Computed values

Calculations on a Ni atom occupying a Mg lattice site in cubic Mg2Sc6O (Fm-3m) (1 of 8 replaced) with r2SCAN yield a substitution energy of 0.06 eV.